When an N vacancy near the interface of SiO2 on polar GaN surfaces (5.9 Å into the GaN from interface 2, the N face, (000-1), of GaN against SiO2, at a site bonded to 4 Ga, Fermi level at the VBM of GaN, against N2 molecules) is calculated with DFT-r2SCAN (remark: one site in one model; not converged with the cell's size; an unsure charge correction; not checked against measurements), the formation energy (q = +3) is 1.95 eV.
When the reaction SiHCl* → Si* + HCl(g) (elimination from an adsorbed fragment; the group's Cl leaves with one of its own H atoms) bridging the two atoms of one dimer (Si and Si) on Si(001)-(2×1):H surface, apart from the reacting sites (2.36 nm² surface cell) is calculated with HSE06-D3(BJ)//r2SCAN+rVV10 (remark: not checked against measurements), the ΔE‡ is 2.62 eV and the ΔE‡_rev (adsorbed products) is 0.28 eV.
We ran RPBE ΔSCF on r2SCAN+rVV10 geometries on a C atom (bonded to 2 H and 2 C; C-C 1.52 to 1.53 Å) of gaseous butylamine (BuNH2) (free molecule) and found that its C 1s core ionization energy (vacuum-level reference, calibrated using one measured peak) is 290.35 eV and its C 1s CLS relative to C coordinated to 4 H in an isolated CH4 molecule is -0.49 eV.
When SiH2Cl2/β-Si3N4(0001) with 6.0 OH and 6.0 NH per nm² (adsorbed without dissociation, 0.67/nm²) is calculated with ωB97M-V//r2SCAN+rVV10 (remark: not checked against measurements; the surface is metastable, as it has a lower form), the E_slab+ads − E_slab − E_ads,free is -0.48 eV.